amorphous InGaZnO4, Zn atom (bonded to 5 O at 1.93 to 2.22 Å), defect-free, quenched sample 8 / DFT-r2SCAN (remark: such values missed their lab check; a learned potential made the glass) / C_Q (e²qQ/h) of ⁶⁷Zn: -24.5 MHz / η (EFG): 0.50